Computed values

Crystal; Case; Theory; Remark; Result
hydroxylated monoclinic HfO2(-111) surface with terminal and bridging OH densities of 2.3 and 2.3 nm⁻², respectively; "reaction O-ZnEt* + H2O → O-Zn(OH)* + C2H6 (co-reactant's ligand exchange; following O-H* + ZnEt2 → O-ZnEt* + C2H6; the grafted Zn is bonded to one O and one OH of the surface), surface supercell of 1.31 nm²"; HSE06-D3(BJ)//r2SCAN+rVV10; "r2SCAN+rVV10 missed its lab check on barriers; a higher saddle may lie on the way"; "barrier height referenced to the adsorbed state 1.06 eV; energy of the transition state above the separated reactants -0.23 eV; reverse activation energy from the adsorbed products 1.28 eV"
β-Si3N4(0001) surface with 6.0 NH2/nm² and 6.0 NH/nm²; "reaction N-SiH2(NHtBu)* + H → N-SiH2* + tBuNH2 (ligand's removal by a hydrogen atom; following N-H* + SiH2(NHtBu)2 → N-SiH2(NHtBu)* + tBuNH2; the grafted Si is bonded to one NH of the surface), simulation cell of area 1.50 nm²"; HSE06-D3(BJ)//r2SCAN+rVV10 with a CCSD(T) cluster correction; "not checked against measurements; the saddle covers only part of the step"; "E_act (adsorbed reactants → TS) 0.53 eV; ΔETS (vs. separated reactants) 0.57 eV; reverse activation energy relative to the adsorbed products 0.18 eV"
Ge(001)-(2×1):Cl surface, apart from the reacting sites; reaction F* + H* → HF(g) (recombinative desorption) at the two atoms of one dimer (Ge-F and Ge-H), surface supercell of 2.56 nm²; HSE06-D3(BJ)//r2SCAN+rVV10; r2SCAN+rVV10 missed its lab check on barriers; "forward reaction barrier, Ea,fwd 1.76 eV; reverse activation energy from the adsorbed products 0.84 eV"
Ru(10-10) whose terrace holds 1.1 Cl atoms per nm²; etch step *RuOCl + *Cl → RuOCl2(g) (the Ru is an adatom, and takes Cl from the terrace), cell area 0.92 nm²; r2SCAN+rVV10; "not checked against measurements; r2SCAN+rVV10's magnetism here may be an artefact"; "ΔE‡ 0.45 eV; reverse activation energy from the adsorbed products 0.10 eV"
F-terminated α-Al2O3(0001) (10.2 F/nm²); ligand transfer F* + AlH(CH3)2 → H* + AlF(CH3)2, which hands H to a top Al atom (originally bonded to 2 O and 2 F), cell area 1.37 nm²; HSE06-D3(BJ)//r2SCAN+rVV10; "r2SCAN+rVV10 missed its lab check on barriers; a higher saddle may lie on the way; a lower path may exist; the saddle may be that of another motion; the starting site has a lower form"; "E(TS) − E(adsorbed state) 0.28 eV; ΔETS (relative to the separated reactants) -1.57 eV; reverse activation energy from the adsorbed products 0.58 eV; largest cumulative energy rise from any state to a later one on the reaction and desorption pathway 1.92 eV"
clean Si(001) 2×1; reaction SiH3Cl(g) → SiH2Cl* + H* (dissociative adsorption) at neighbouring atoms of two dimers in one row (bare Ge and bare Ge), surface supercell of 2.36 nm²; rev-vdW-DF2//r2SCAN+rVV10; "r2SCAN+rVV10 missed its lab check on barriers; a state with two lone dangling bonds may have a lower, spin-polarized form"; "barrier height referenced to the adsorbed state 0.61 eV; overall reaction barrier, maximum energy rise from any state to a subsequent state 0.61 eV"
otherwise hydrogen-terminated Si(110) surface; "reaction C2H4(g) → C2H4* (addition to dangling bonds; one C atom bonds to each site) at two top atoms that face each other across a trough (bare Si and bare Si), surface supercell of 1.25 nm²"; HSE06-D3(BJ)//r2SCAN+rVV10; "r2SCAN+rVV10 missed its lab check on barriers; the saddle may be that of another motion"; "barrier height referenced to the adsorbed state 0.35 eV; energy of the transition state above the separated reactants -0.38 eV; reverse activation barrier Ea(rev) 2.68 eV"
H-covered Ge(001)-2×1; "reaction AsH3(g) + H* → AsH2* + H2(g) (exchange with a surface group; the two bonds swap partners) at a surface Sn atom next to Ge, 2.56 nm² cell"; r2SCAN+rVV10; not checked against measurements; "barrier height referenced to the adsorbed state 1.45 eV; energy of the transition state above the separated reactants 1.26 eV; reverse activation energy from the adsorbed products 1.97 eV; max(Ej − Ei) over all states i and later states j of the reaction path, including the desorbed state 1.45 eV"
InN(0001)-2x2 (N adatoms, otherwise H-covered); reaction CH3* + H* → CH4(g) (recombinative desorption) at an adatom and the nearest rest atom (N-CH3 and In-H), surface supercell of 1.30 nm²; r2SCAN+rVV10; "this method missed its lab check on barriers; a lower path may exist"; "forward reaction barrier, Ea,fwd 3.91 eV; reverse activation energy from the adsorbed products 2.66 eV"
bare W(110) facet; "reaction TiCl2* → TiCl* + Cl* (further dissociation; following TiCl4 → TiCl3* + Cl* and then TiCl3* → TiCl2* + Cl*; the grafted Ti is bonded to four W of the surface), surface supercell of 1.13 nm²"; RPBE//r2SCAN+rVV10; not checked against measurements; "forward reaction barrier, Ea,fwd 0.77 eV; reverse activation barrier Ea(rev) -0.01 eV"
low-cristobalite SiO2(101) carrying 4.9 single (Q³) SiOH groups per 100 Å²; "reaction O-WF5* + HCOOH → O-WF4(O2CH)* + HF (co-reactant's ligand exchange; following O-H* + WF6 → O-WF5* + HF; the grafted W is bonded to one O of the surface), simulation cell of area 1.63 nm²"; r2SCAN+rVV10; "this method missed its lab check on barriers; a higher saddle may lie on the way"; "E_act (adsorbed reactants → TS) 1.06 eV; ΔETS (vs. separated reactants) 0.22 eV; reverse activation energy relative to the adsorbed products 0.40 eV; overall barrier Eb (biggest climb from any state to a downstream state, up to and including desorption) 1.24 eV"
5-coordinated surface site of GaF3 (01-12); ligand transfer F* + SOCl2 → Cl* + SOFCl, which hands Cl to a top Ga atom (originally bonded to 5 F), cell area 2.01 nm²; r2SCAN+rVV10; "this method missed its lab check on barriers; the barrier may be largely the molecule's release from another site"; "E(TS) − E(adsorbed state) 0.90 eV; ΔETS (relative to the separated reactants) -0.52 eV; reverse activation energy from the adsorbed products 0.28 eV"
bare anatase TiO2(001); "etch step *TiBr3 + HBr(g) → *TiBr3-Br + H (on 1 O), where Br is shared with Ti (HBr splitting its H-Br bond; once the site has reacted with 3 HBr), 1.28 nm² cell"; rev-vdW-DF2//r2SCAN+rVV10; "not checked against measurements; a higher saddle may lie on the way; the saddle covers only a later part of the step; the surface is metastable, as it has a lower form"; "activation energy from an intermediate 1.08 eV; ΔETS (relative to the separated reactants) 0.17 eV"
unpassivated GaAs(110) surface; "etch step *Ga + *AsH2 + HF(g) → *Ga-F + AsH3(g) (HF turning AsH2 into AsH3; once the site has reacted with 2 HF), in-plane cell area of 1.35 nm²"; HSE06-D3(BJ)//r2SCAN+rVV10; not checked against measurements; "E_act (adsorbed reactants → TS) 0.12 eV; ΔETS vs. isolated reactants -0.26 eV; reverse activation energy relative to the adsorbed products 0.42 eV"
bare Co(0001) facet; reaction O2 → O* + O* (dissociative adsorption), surface supercell of 0.84 nm²; r2SCAN+rVV10; "this method missed its lab check on barriers; no saddle was found; the barrier from the intact adsorbed state is unknown"; reaction barrier referenced to the starting point of the path 0.00 eV
amorphous phase of Hf2Si2O5N2; reaction Si-O + NH3 → Si-NH2 + H-O of one molecule with one Si-O bond, bond with min. ETS among those tested; rev-vdW-DF2 on r2SCAN+rVV10 geometries; "barely checked against measurements; a learned potential made the glass; probably about 0.2 eV too low, to judge by coupled cluster on molecules; the search is unsure in glasses with a metal; includes the molecule's move from another atom, where it may react more easily"; transition-state energy above the molecule's lowest state beside the bond 1.77 eV
α-AlF3(01-12) at its fivefold site; "ligand transfer F* + AlCl(CH3)2 → Cl* + AlF(CH3)2, which hands Cl to a top Al atom (originally bonded to 5 F; already with 2 Cl in place of as many F), 1.92 nm² cell"; ωB97M-V//r2SCAN+rVV10; "r2SCAN+rVV10 missed its lab check on barriers; a higher saddle may lie on the way; a lower path may exist; other bonds change too; the barrier may be largely the molecule's release from another site"; "E(TS) − E(adsorbed state) 1.80 eV; ΔETS (relative to the separated reactants) -0.39 eV; reverse activation energy from the adsorbed products 0.60 eV"
bare (110) facet of GaP; "etch step *GaCl2 + HCl(g) → *GaCl2-Cl + H (on 1 P), where Cl is shared with Ga (HCl splitting its H-Cl bond; once the site has reacted with 2 HCl), cell area 1.25 nm²"; HSE06-D3(BJ)//r2SCAN+rVV10; not checked against measurements; "activation energy from an intermediate 1.35 eV; ΔETS (relative to the separated reactants) -0.25 eV; backward barrier from an intermediate 1.74 eV"
fluorinated (-111) surface of monoclinic ZrO2 with 18.0 F atoms per nm²; ligand transfer F* + SiBr4 → Br* + SiFBr3, which hands Br to a top Zr atom (originally bonded to 5 F and 3 O), cell area 1.33 nm²; r2SCAN+rVV10; "this method missed its lab check on barriers; no saddle was found; the product has a lower form; the starting site has a lower form; the surface is metastable, as it has a lower form"; "E(TS) − E(adsorbed state) 1.14 eV; largest cumulative energy rise from any state to a later one on the reaction and desorption pathway 1.14 eV"
bare Pd(111) facet; reaction WF6 → WF5* + F* (dissociative adsorption), surface supercell of 1.05 nm²; RPBE//r2SCAN+rVV10; "r2SCAN+rVV10 missed its lab check on barriers; its electronic state is in doubt"; "barrier height referenced to the adsorbed state 2.05 eV; energy of the transition state above the separated reactants 2.44 eV; reverse activation barrier Ea(rev) 0.35 eV; overall reaction barrier, maximum energy rise from any state to a subsequent state 2.44 eV"
hydroxylated rutile-SnO2(110) carrying 4.7 terminal OH nm⁻² and 4.7 bridging OH nm⁻²; reaction O-H* + WF6 → O-WF5* + HF (first ligand exchange), surface supercell of 1.29 nm²; rev-vdW-DF2//r2SCAN+rVV10; "r2SCAN+rVV10 missed its lab check on barriers; sensitive to the slab's thickness"; "activation barrier relative to an intermediate 0.68 eV; energy of the transition state above the separated reactants -0.12 eV; backward barrier from an intermediate 0.70 eV; max(Ej − Ei) over all states i and later states j of the reaction path, including the desorbed state 0.92 eV"
bare Cu2O(111); reaction ZnEt2 → ZnEt* + Et* (dissociative adsorption), 1.24 nm² cell; HSE06-D3(BJ)//r2SCAN+rVV10; "r2SCAN+rVV10 missed its lab check on barriers; the reference surface relaxed to a lower form"; "E_act (adsorbed reactants → TS) 0.36 eV; ΔETS (vs. separated reactants) -1.67 eV; reverse activation barrier Ea,r 0.13 eV"
clean InP(110); reaction Te (adatom) + P (top layer) → Te (top layer) + P (adatom) (an adatom's exchange into the top layer), 1.47 nm² cell; RPBE//r2SCAN+rVV10; not checked against measurements; "forward reaction barrier, Ea,fwd 0.91 eV; reverse activation barrier Ea(rev) 0.68 eV"
clean β2(2×4)-reconstructed InAs(001); reaction Ga(CH3)3(g) → Ga(CH3)2* + CH3* (dissociative adsorption) at the two atoms of one dimer (bare As and bare As), first-layer dimer, supercell area 2.96 nm²; RPBE//r2SCAN+rVV10; r2SCAN+rVV10 missed its lab check on barriers; "barrier height referenced to the adsorbed state 1.23 eV; energy of the transition state above the separated reactants 1.40 eV; reverse activation barrier Ea(rev) 1.73 eV; overall reaction barrier, maximum energy rise from any state to a subsequent state 1.40 eV"